formula & system & theory & E_f [eV] \\
\hline
monoclinic zirconia & neutral Vac_O center (4-fold site), 24-site supercell, μ_O at the O-rich limit & PBE & 5.9 \\